## tetragonal Mg2GeSe4 (I-4)
r2SCAN+rVV10 results
V/N: 25.8 Å³/atom